Simulation summary

With DFT (r2SCAN), we obtain for the (102) surface of LuAg16B15Se32 in I-4, no. 82 a surface energy of 0.24 J/m2.